r²SCAN molecular dynamics gives the recoil ejection of TiO from the surface of initially bare TiN(100), then modified (N replaced by O: 1.4 per nm²) (kick along the outward normal to the group TiO as a whole with ligands that it shared with its neighbours, which has 4 Ti-N and 4 O-Ti bonds to the surface and whose Ti lies 0.20 Å below the highest atom, 0.71 nm² cell at 0 K, one trajectory after a recoil of 11.17 eV) a pull-back force on TiO at 9.22 fs of 2.91 eV/Å, a pull-back force on TiO at 19.4 fs of 4.29 eV/Å, a pull-back force on TiO at 30.78 fs of 5.13 eV/Å, a pull-back force on TiO at 44.48 fs of 3.21 eV/Å, a pull-back force on TiO at 60.38 fs of 1.81 eV/Å and a pull-back force on TiO at 82.83 fs of 1.34 eV/Å.